Calculated properties

[hybrid DFT (HSE06)] α-Al2O3, iron-for-aluminum substitution (Fe_Al), charge +2, spin 3/2, about C3 symmetry, nucleus: O with 1 Fe at 1.80 Å and 3 Al at 1.93 to 2.13 Å, 1.8 Å from the atom with the most spin, mean of 3 alike: ¹⁷O isotropic hyperfine coupling constant = -6.73 MHz, axial component of the ¹⁷O hyperfine tensor, (A∥ − A_iso)/2 = 6.76 MHz, ¹⁷O NQCC = -5.98 MHz, nuclear quadrupole coupling asymmetry η = 0.35, atomic spin population (Voronoi partitioning) = 0.078 electrons, Ns↑ − Ns↓ in the atom's PAW sphere = 0.003 electrons